Calculated properties

Task: estimate the rev-vdW-DF2 result for Al(N(CH3)2)Cl2 adsorbed on Al/Cu-terminated η2-CuAl(001) (axes b < c < a).
Answer: max. Al-Cl bond length (adsorbate) 2.33 angstrom